Computed values

## Ga6P5As (Pmm2), -0.8% biaxial strain in the (100) plane
HSE06@PBE results
calculated Eg: 2.11 eV